Task: estimate the r²SCAN+rVV10 result for Ba2AtBrF2 [P4mm].
Answer: energy above the hull (EAH) 14 meV per atom, volumetric mass density 5.93 g/cm³ and DFT+SOC formation energy -3.231 eV/atom

Task: estimate the DFT (r2SCAN) result for La4NiPt2 [C2/m].
Answer: total DOS at the Fermi energy calculated with SOC 0.70 per eV per atom and atomisation energy per atom including spin-orbit effects 5.09 eV/atom

Q: What does DFT (r2SCAN) give for Fe3Ir [Pmmn]?
A: The net magnetization is 0.00 μB/atom.

Task: estimate the r²SCAN+rVV10 result for Cs5TaO4Cl2 [Amm2].
Answer: mean Bader basin volume V_Bader of Cs 36.0 Å³, mean Bader basin volume V_Bader of Ta 12.9 Å³, mean Bader basin volume V_Bader of O 20.7 Å³ and mean Bader basin volume V_Bader of Cl 35.2 Å³